Sn5Si3 [P3m1] was studied in MACE-MPA-0 (machine-learned potential), where its average volume per atom equals 29 Å³/atom.
Al2 As4 Ga4 P1 Sb1 [C2, #5] (-1% biaxial strain in the (001) plane) was studied in GFN1-xTB (tight binding), where its average volume per atom equals 24 Å³/atom.
Within DFT-PBE, KSrIn3P4 [P-43m] is found to have an average volume per atom of 31 Å³/atom.
Ge3 Si1 Ti2 [C2, #5] (+1% uniaxial strain along [001]) was studied in DFT-r2SCAN, where its average volume per atom equals 15 Å³/atom.
Hf1 N2 Zr1 [P4/mmm, #123] was studied in MS2, where its average volume per atom equals 12 Å³/atom.
Within EAM (force field), Al4 Co1 Ni3 [R-3m, #166] (+1.5% biaxial strain in the (0001) plane) is found to have an average volume per atom of 12 Å³/atom.
Al1 O4 Pt2 [Fd-3m, #227] was studied in DFT-r2SCAN, where its average volume per atom equals 12 Å³/atom.
Within DFT-PBEsol, S1 Se1 Zn2 [P-4m2, #115] (P-4m2 order with 33% unlike pairs) is found to have an average volume per atom of 21 Å³/atom.
Within DFT-PBE, GeSiO4 [Cmmm] (+2% uniaxial strain along [010]) is found to have an average volume per atom of 9 Å³/atom.
Sn3Ge3Si4 [Imm2] was studied in DFT-PBE, where its average volume per atom equals 26 Å³/atom.
Within DFT-PBEsol, Ga3AsSb2 [P3m1] is found to have an average volume per atom of 27 Å³/atom.
Cr1 Mo1 Si2 [P2_1, #4] (-0.8% biaxial strain in the (001) plane) was studied in DFT-PBEsol, where its average volume per atom equals 13 Å³/atom.